1. Ga6Te2SeS3, atomically thin sheet: rSCAN (remark: doubtful: it includes the strain energy of another functional's geometry) enthalpy of mixing from the two-dimensional end members Ga3TeSe2 and Ga3TeS2 of the same structure type 0.842 meV per atom
2. Ga3TeSeS, atomically thin sheet: PBE enthalpy of mixing from the two-dimensional end members Ga3TeSe2 and Ga3TeS2 of the same structure type 0.535 meV per atom